DFT results

Y6Se5S [C2/m, No. 12]; DFT (r2SCAN); minimum yttrium–sulfur bond distance d_min: 2.66 Å; minimum yttrium–selenium bond distance d_min: 2.87 Å
K3ErCl6 [P21/c]; r2SCAN+rVV10 shifted to the HSE06 gap (remark: 4f levels left out); absorption threshold for vertical transitions at α = 1 μm⁻¹: 6.85 eV; computed onset energy in excess of the band gap E_g: 0.14 eV; absorption threshold for vertical transitions at α = 10 μm⁻¹: 6.99 eV; direct absorption coefficient at 589 nm: 0.00 per μm; η_max of an ideal 0.5 μm thick solar cell (direct transitions only): 0.0 %
ScPS [Pnma, No. 62]; DFT (r2SCAN); interband absorption edge: 0.54 eV; α_s (opaque sample): 60 %; luminous transmittance T_lum for a 10 nm thin film: 34 %; bandwidth of hyperbolic dispersion: 0.00 eV; mean imaginary part of the interband dielectric function from 800 to 2500 nm: 4.4
X2-Sc2SiO5 [C2/c, No. 15]; DFT (r2SCAN); 3d-projected electron count per Sc site in the occupied bands: 1.1; occupied Sc 3d band centre relative to the VBM: -2.35 eV; 3p-projected electron count per Si site in the occupied bands: 0.9; occupied Si 3p band centre relative to the VBM: -3.81 eV; 2p-projected electron count per O site in the occupied bands: 5.1; occupied O 2p band centre relative to the VBM: -2.04 eV
Pb(SeH)Br [C2/m, No. 12]; r2SCAN+rVV10 shifted to the HSE06 gap; computed onset energy in excess of the band gap E_g: 0.13 eV; absorption threshold for vertical transitions at α = 10 μm⁻¹: 3.53 eV; direct absorption coefficient at 589 nm: 0.00 per μm; η_max of an ideal 0.5 μm thick solar cell (direct transitions only): 11.0 %
NbV5Mo6 [Immm, No. 71]; DFT (r2SCAN); interband ε_2 at 3 eV: 23; interband ε_2 at 5 eV: 16
Au8In2Si [Cm, No. 8]; DFT (r2SCAN); avg. Bader vol. (Au): 20.6 Å³; avg. Bader vol. (In): 16.9 Å³; avg. Bader vol. (Si): 11.1 Å³
CeGaO3 [Pnma]; r2SCAN+U; elastic shear modulus: 85.4 GPa; tensile modulus: 222 GPa; Poisson coefficient: 0.30; calculated density: 7.31 g/cm³; B: 182 GPa; elastic anisotropy (universal index): 0.11; vs experiment: CeGaO3 (perovskite): density = 7.333 g/cm³ (from unit-cell volume)
Pd8BiP2 [C2/m, No. 12]; DFT (r2SCAN); lightness (L*): 78; a* coordinate in CIELAB color space: -2; b* value: 7; C* value in CIELAB color space: 7
LaSiF7 [P21/c]; r2SCAN shifted to the HSE06 gap; absorption threshold for vertical transitions at α = 1 μm⁻¹: 9.91 eV; computed onset energy in excess of the band gap E_g: 0.01 eV; absorption threshold for vertical transitions at α = 10 μm⁻¹: 10.06 eV; direct absorption coefficient at 589 nm: 0.00 per μm; η_max of an ideal 0.5 μm thick solar cell (direct transitions only): 0.0 %
LaTa2O6 [C2/m, No. 12]; DFT (r2SCAN); unscreened free-electron (Drude) plasma energy: 2.38 eV; lowest principal unscreened plasma frequency: 0.05 eV; energy of the lowest-lying plasmon: 2.00 eV; interband absorption edge: 4.92 eV; above-plasmon transparency window width: 2.92 eV; α_s (opaque sample): 71 %
NaTaVO5 [C2/c, No. 15]; r2SCAN+U shifted to the HSE06 gap; refractive index n at 29° from [100] (λ = 589 nm): 2.12; principal index of refraction at λ = 589 nm with vibration direction 52° from c: 2.16; n_b(589 nm): 2.26